GGA-PBEsol gives the solute Ge on the (100) surface of Cu (space group Fm-3m) (unreconstructed, with the step along [011], on the vicinal (9 -1 1) surface with terraces 11.4 Å wide, one Ge per 7.6 Å of step, with Ge in place of a top-layer Cu atom in the terrace's middle) a height relative to the unrelaxed terrace of 0.15 Å and a closest Ge-Cu contact of 2.48 Å.